Simulation summary

1. a-InGaZnO (In:Ga:Zn = 5:1:3) with one O atom replaced by F: HSE06 (relaxed in HSE06) (remark: a learned potential made the glass; not checked against measurements; the sites that gave a value needn't be typical) standard deviation over sites of the reaction energy of filling the O vacancy (from ½F2, charge +2 when empty and +1 when filled, Fermi level at the conduction band minimum) 0.36 eV